Computed values

low-cristobalite SiO2 (101) facet terminated by single silanols at 4.9/nm², F atom (in a molecule with no bond to the surface; bonded to Br; accepting 2 H bonds from O; one of 2 alike) of intact adsorbed BrF3, coverage 0.61 per nm² by r2SCAN+rVV10 -> bond length F-Br 1.95 Å, shortest hydrogen-bond length from H to its acceptor (accepted from O) 1.77 Å, height above the adsorbate-free surface's top heavy atom 1.2 Å